Simulation summary

Formula & Space group & System & Functional & Remark & Result \\
\hline
gas-phase ligand exchange between SiHCl$_{3}$ and SnCl$_{4}$ to form SiCl$_{4}$ and SnHCl$_{3}$ & - & - & ωB97M-V//ωB97X-D3(BJ) & not checked against measurements & reaction enthalpy at 298 K -20.5 kJ/mol; Gibbs energy of reaction at 100 °C and 1 bar -19.8 kJ/mol; Gibbs energy of reaction at 200 °C and 1 bar -19.9 kJ/mol; Gibbs energy of reaction at 300 °C and 1 bar -20.2 kJ/mol; Gibbs energy of reaction at 400 °C and 1 bar -20.5 kJ/mol \\
TaSi2 & P6222 & free-standing 0.66 nm thick (0001) film, 3 atomic layers & PBEsol on rescaled r²SCAN geometries & - & density of states at the Fermi level 0.948 states/(eV atom) \\